DFT results

intermediate in the gas-phase formation of MoOCl2I and AlClI2 from MoOCl3 and AlI3 via ligand exchange, doublet, with both the old and the new bonds by ωB97X-D3(BJ) → Al-Cl distance (bond that the reaction forms) 2.24 Å, Al-Cl Mayer bond order (bond that the reaction forms) 0.71
a-HfO2 with a surface OH coverage of 6.7 per nm², HfI4 adsorbed on a full inhibitor layer of trimethoxy(propyl)silane (bound by Si(nPr)(OMe)3 + H* → SiC5H13O2* + CH4O; 2.5 per nm²), 1.19 nm² cell by ωB97M-V//r2SCAN+rVV10 (remark: not checked against measurements; one patch of a glass that a learned potential made) → molecular adsorption energy (negative if bound) -0.66 eV
CoSi2, close-packed A-step edge (square microfacet) on the (111) face, fluorite structure, unreconstructed, terrace ending in a whole Si-Co-Si layer, one layer high, from the vicinal (223) surface with terraces 15.2 Å wide, lowest-energy edge termination in PBEsol at midway chemical potentials, whose least coordinated atom is Si with 5 neighbours, with 1 more Si atom per period than the crystal and its terraces would have by DFT-PBEsol (remark: the same calculation in r2SCAN+rVV10 missed its lab check) → step formation energy per period (chemical potentials midway between the pure elements' limits) 835 meV, step formation energy per length (chemical potentials midway between the pure elements' limits) 222.4 meV/Å, step formation energy per period (Co-rich, at pure Co's chemical potential) 1273 meV, step formation energy per period (Si-rich, at pure Si's chemical potential) 398 meV
an N dangling bond (backed by two Si) near the interface of Si3N4 on the polar faces of Al0.25Ga0.75N, 3.3 Å into the amorphous Si3N4 from interface 1, the metal face, (0001), of Al0.25Ga0.75N against Si3N4, total charge 0, reaction: N• + H2 → N-H + H by HSE06 + transition-state theory with a kT/h prefactor (remark: one path at one site in one model; not checked against measurements) → log10 of the zero-point-corrected reverse rate per second (at 125 °C) 3.8, log10 of the zero-point-corrected reverse rate per second (at 400 °C) 7.7
B2 ScRu (#221), (110) top surface, current in that plane and perpendicular to [001], single crystal with fully diffuse surfaces by r2SCAN + a Boltzmann size-effect model (remark: not checked against measurements; its bulk resistivity comes from a calculation that missed its lab check) → thin-film resistivity at 295 K (5 nm thick) 17.7 μΩ cm, thin-film resistivity at 295 K (10 nm thick) 12.2 μΩ cm, thin-film resistivity at 295 K (20 nm thick) 9.30 μΩ cm
thermal ALD growth of Rh on the Rh(211) surface by alternating pulses of (η5-C5H5)Rh(C2H4)2 and O3, doses: 10 Pa for 2 s then 100 Pa for 10 s, with 5 s purges by a mean-field microkinetic model on rev-vdW-DF2 (worse than guessing on published processes) (remark: this model missed its lab check; every site acts as a step edge in the model; the precursor already loosens a ligand as it lands; the model has no sink for the precursor's carbon, so any that stays limits growth; saturation is unsure, as dense layers rebuild the surface; the precursor may go on decomposing, so the real window may end far lower; the film may be impure) → lowest temperature of the ALD window (scanned from 50 to 400 °C) 150 °C
Fe⁺ + PF3 + 2e⁻ product channel in the electron ionization of gas-phase Fe(PF3) by r2SCAN-D4//ωB97X-D3(BJ) (remark: not checked against measurements; a ground state's spin is unsure) → thermochemical threshold energy at 0 K 8.53 eV
Re2C (P63/mmc) by DFT-HSE06 (remark: not checked against measurements) → product ρλ of resistivity and mean free path (constant mean free path, along a) 16.4 ×10⁻¹⁶ Ω m², product ρλ of resistivity and mean free path (constant mean free path, along c) 6.84 ×10⁻¹⁶ Ω m², product ρλ of resistivity and mean free path (constant mean free path, averaged over directions) 11.2 ×10⁻¹⁶ Ω m²
H-covered Si(001)-2×1, strained by −1.5% in its plane, neutral C atom on Si's site, 2.29 nm² cell by RPBE//r2SCAN+rVV10 (remark: r2SCAN+rVV10 missed its lab check) → segregation energy from the ninth atomic layer to the top atomic layer (negative if favourable) -0.87 eV, segregation energy from the ninth atomic layer to the second atomic layer (negative if favourable) -0.52 eV, segregation energy from the ninth atomic layer to the third atomic layer (between the dimer rows) (negative if favourable) 0.33 eV, segregation energy from the ninth atomic layer to the third atomic layer (under a dimer row) (negative if favourable) -0.55 eV, segregation energy from the ninth atomic layer to the fourth atomic layer (between the dimer rows) (negative if favourable) 0.24 eV, segregation energy from the ninth atomic layer to the fourth atomic layer (under a dimer row) (negative if favourable) -0.41 eV
reaction Mo(N(CH3)2)4* → Mo(N(CH3)2)3* + N(CH3)2* on Mo(110) precovered with 3.4 C2H5 per nm², 1.75 nm² cell by harmonic transition-state theory on optB88-vdW//rev-vdW-DF2 (remark: the same calculation in rev-vdW-DF2 missed its lab check on clean surfaces' barriers; may be too fast, as any rise to the separated fragments isn't counted) → log10 of the forward rate constant in s⁻¹ (200 °C) 8.3, log10 of the forward rate constant in s⁻¹ (300 °C) 9.2, log10 of the forward rate constant in s⁻¹ (400 °C) 9.8, log10 of the reaction probability per collision from the gas (300 °C, if the layer doesn't block it) 0.0
CH2CH2I* dissociation to C2H4* + I* at the (111) surface of iridium by rev-vdW-DF2 (remark: this method missed its lab check) → activation barrier from the adsorbed reactant 0.04 eV
non-polar orthorhombic (Pbcn) HfO2 with Ti on 6.25% of the cation sites, clamped to the polar phase's (001) plane at -2% biaxial strain, in its own lowest orientation, one quasi-random Hf30Ti2O64 cell by r2SCAN+rVV10 → mean Bader charge of Ti 2.38 e, mean Bader charge of Hf 2.74 e, mean Bader charge of O -1.36 e
ZnInGaO4 (#160), substitutional chromium on the indium site, ordered model, neutral, 3 unpaired electrons, 1e20 defects/cm³, averaged over directions by PBEsol (partly with r2SCAN force constants) + T-matrix and Boltzmann transport (remark: the same calculation in r2SCAN missed its lab check; leaves out scattering by the defect's spin or reorientation; the real, disordered material conducts heat much less well) → lattice thermal conductivity at 300 K (with only the defect's mass change) 22.2 W/(m K), lattice thermal conductivity at 300 K (with only the defect's force-constant change) 22.5 W/(m K)
a-SiO2 with a surface OH coverage of 4.1 per nm², tetrakis(dimethylamido)zirconium adsorbed on a full inhibitor layer of acetic acid (bound by AcOH + OH* → C2H3O2* + H2O; 3.4 per nm²), less one molecule per cell,, 1.45 nm² cell by transition-state theory on optB88-vdW//r2SCAN+rVV10 (remark: not checked against measurements; one patch of a glass that a learned potential made; the slab has a lower form; with estimated vibrations) → log10 of the rate constant of molecular desorption in s⁻¹ (150 °C) 9.3, log10 of the rate constant of molecular desorption in s⁻¹ (250 °C) 11.8
diamond cubic Si, substitutional copper impurity, charge +1, spin 1, about C3v symmetry, nucleus: Si with 4 Si at 2.35 to 2.39 Å, 3.87 Å from the atom with the most spin, mean of 3 alike by r2SCAN on HSE06 geometries (remark: the ground state is unsure; the isotropic part lacks core polarization) → isotropic ²⁹Si hyperfine coupling a -4.24 MHz, axial ²⁹Si hyperfine coupling b (A∥ = a + 2b) -1.35 MHz
CH2NC(CH3)NCH* on the Ni-terminated δ-Ni2Si(100) surface (axes b < a < c) by rev-vdW-DF2 → shortest bond from adsorbate C to surface Ni 1.85 Å, shortest bond from adsorbate N to surface Si 1.88 Å, shortest bond from adsorbate N to surface Ni 1.89 Å, longest C-N bond length within the adsorbate 1.45 Å, C-C bond length within the adsorbate 1.49 Å
formation of MoH(O)(SiH3O)Cl2 from MoO2Cl2 and SiH4 via gas-phase addition by PW6B95-D3(BJ)//ωB97X-D3(BJ) (remark: not checked against measurements) → reaction enthalpy at 298 K -35.0 kJ/mol
amorphous Al2O3 layer between (001)-oriented TaN electrodes with an added O coverage of 4.8 nm⁻², interface 2 by DFT-PBEsol (remark: one small model of the interface; the same calculation in HSE06 failed its lab check) → electron barrier from the Fermi level to the oxide's CBM 1.29 eV
gaseous MoCpCl(CO)3⁻, anion of: tricarbonylchloro(cyclopentadienyl)molybdenum by ωB97M-V//ωB97X-D3(BJ) → ground-state spin multiplicity 2
gas-phase reaction CH3CH2SH + cyclo[OSiH2OSiH2] → CH3CH2SSiH2OSiH2OH, second reactant: a molecular model of a siloxane ring of two Si; surface modeled: silica by transition-state theory with Eckart tunneling on PBE0-D3(BJ)//ωB97X-D3(BJ) (remark: not checked against measurements) → log10 of the rate constant in cm³ molecule⁻¹ s⁻¹ (100 °C, high-pressure limit) -23.4, log10 of the rate constant in cm³ molecule⁻¹ s⁻¹ (200 °C, high-pressure limit) -21.6, log10 of the rate constant in cm³ molecule⁻¹ s⁻¹ (300 °C, high-pressure limit) -20.3, log10 of the rate constant in cm³ molecule⁻¹ s⁻¹ (400 °C, high-pressure limit) -19.4
gaseous Rh(CO)2(NO), name: dicarbonyl(nitrosyl)rhodium by ωB97M-V without VV10//ωB97X-D3(BJ) (remark: not checked against measurements) → mean static electronic polarizability 12.8 Å³
aqueous cleavage of the Si-H bond of Si(NH2)3-H (a cluster model of hydrogen-rich nitride or polysilazane) by water, 3 further explicit waters, in pure water, associative path by ωB97M-V/C-PCM//B3LYP-D4 (remark: this method missed its lab check) → Gibbs energy of the reactant complex relative to the separated reactants (25 °C) 22.4 kJ/mol, Gibbs energy of the first transition state relative to the separated reactants (Si-O forms and H transfer, 25 °C) 75.9 kJ/mol, Gibbs energy of the first intermediate relative to the separated reactants (adduct, 25 °C) -2.8 kJ/mol, Gibbs energy of the second transition state relative to the separated reactants (Si-O forms and 2 H transfers, 25 °C) 67.8 kJ/mol, Gibbs energy of the second intermediate relative to the separated reactants (adduct, 25 °C) -8.5 kJ/mol, Gibbs energy of the third transition state relative to the separated reactants (Si-H breaks, 25 °C) 58.9 kJ/mol
LaAlO3 in non-crystalline form, reaction La-O + NH3 → La-NH2 + H-O of one molecule with one La-O bond, at the bond with the lowest transition state found by r2SCAN on r2SCAN+rVV10 geometries (remark: barely checked against measurements; a learned potential made the glass; probably about 0.2 eV too low, to judge by coupled cluster on molecules; the search is unsure in glasses with a metal; the attacked bond doesn't fully break) → activation barrier (from the molecule's lowest state beside the bond) 0.44 eV
Be + O system (two neutral atoms in free space), lowest electronic state found, head-on collision, by centre-of-mass energy by scalar-relativistic PBE0 (remark: not checked against measurements) → distance of closest approach (at 1 eV) 0.989 Å, distance of closest approach (at 3 eV) 0.952 Å, distance of closest approach (at 10 eV) 0.863 Å, distance of closest approach (at 30 eV) 0.725 Å, distance of closest approach (at 100 eV) 0.4998 Å, distance of closest approach (at 300 eV) 0.3169 Å
a 4-layer stack of WS2 in AbA BcB CbC AcA stacking, sites lettered from the bottom, anions in capitals by rev-vdW-DF2 with spin-orbit coupling (remark: not checked against measurements) → share of the conduction band minimum on layer 1 from the bottom 22 %, share of the conduction band minimum on layer 2 from the bottom 28 %, share of the conduction band minimum on layer 3 from the bottom 28 %, share of the conduction band minimum on layer 4 from the bottom 22 %
one Ru atom on a free-standing pristine MoS2 monolayer with the trigonal prismatic 1H structure by rev-vdW-DF2 on r2SCAN+rVV10 geometries (remark: the same calculation in r2SCAN+rVV10 missed its lab check) → binding energy (at its deepest site, against the free atom, positive if bound) 3.20 eV, energy relative to the free atom (at the transition state for passing through) -0.12 eV
a-InGaO (In:Ga = 3:1), Ga atom (bonded to 4 O; 3.17 Å from the defect) at interstitial H (charge +1; as a hydroxyl; nearest metals Ga at 2.5 Å, In at 2.7 Å, Ga at 2.9 Å, Ga at 3.2 Å and In at 3.2 Å) by DFT-r2SCAN (remark: not checked against measurements; a learned potential made the glass; without the cell's charged background, about 0.2 eV higher per unit of positive charge; with the core hole its sign may differ) → initial-state Ga 1s binding-energy shift (relative to its element's mean in the defect-free film) 0.38 eV, initial-state Ga 1s binding-energy shift (relative to the same atom without the defect) 0.09 eV
the reaction CH3CCH* → CH3CC* + H* on Si-terminated Mo3Si(110) by optB88-vdW//rev-vdW-DF2 (remark: not checked against measurements) → reaction energy (each species adsorbed separately) 0.68 eV
gas-phase reaction BiH2(OEt) → BiH + EtOH by CCSD(T)//PBE0-D3(BJ) (remark: not checked against measurements; spin-orbit coupling is treated only roughly) → reaction enthalpy at 298 K 1.9 kJ/mol
Mo on an outer site of N in free-standing monolayer MoSi2N4 by r2SCAN+rVV10 → most stable charge with Fermi level in mid gap 0.00 e
β-Si3N4(0001) with 6.0 NH2 and 6.0 NH per nm², O atom (bonded to N of the surface; accepting 2 H bonds from N) of adsorbed atomic O, coverage 0.67 per nm² by r2SCAN on r2SCAN+rVV10 geometries (remark: at best metastable, as a reacted form is lower) → Bader charge of O (ground state) -0.74 e, Bader charge of O (with the core hole, counting its charge) -0.36 e, adsorbate's gain of Bader electrons with the core hole (which overstates the charge transfer) 0.62
O vacancy with 2 added H atoms near the amorphous HfO2/amorphous InGaZnO4 interface, 0.8 Å into the amorphous InGaZnO4 from interface 1 by DFT-HSE06 (remark: one site in one model; shallow levels aren't counted; the passivant doesn't stay bonded at the defect; includes a wider rearrangement of the stack) → stable charge across the gap of amorphous InGaZnO4 4 e